DFT results

* (130)-oriented Hf3AlC surface (Cmcm): r2SCAN meta-GGA WF 3.96 eV
* EuGe2-type CaSi2 (P-3m1): r2SCAN+rVV10 Wulff shape elongation 1.11, flatness of the equilibrium crystal shape 1, fraction of the Wulff shape covered by the predominant {hkl} family 28 %, weighted surface energy γ̄ (Wulff shape) 0.888 J m-2, nanoparticle formation energy (size 5 nm) -0.277 eV atom⁻¹, particle sphericity from the Wulff construction 0.94
* YGaN2 (Pmc21): G₀W₀@r2SCAN one-shot GW band gap 2.31 eV
* chalcopyrite BeSnAs2 (I-42d): QSGW with the vertex vertex-corrected QSGW band gap 1.57 eV, vertex-corrected QSGW direct band gap 1.83 eV